DFT results

1. Hf$_{2}$ZnAl$_{3}$ in P6$_{3}$/mmc, (10-10) facet, slab: large: RPBE adsorption energy of H by RPBE -0.778 eV
2. Gd$_{3}$MgN in Pm-3m, neutral N vacancy (VN): r2SCAN+rVV10 change of the net moment by a vacancy 3.46 μB
3. Sc5Sb3S in P63/mcm: r2SCAN+rVV10 volume 21.1 Å³ per atom
4. ZrCoCu in Imma, (101) surface: r2SCAN (remark: perhaps lowered by a distortion) surface energy 2.04 J/m²